r2SCAN+rVV10 gives Hg₃TeSe₂ [Cc, no. 9] a mean Bader basin volume (Hg) of 28.2 Å³, a mean Bader basin volume (Te) of 38.4 Å³ and a mean Bader basin volume (Se) of 31.0 Å³.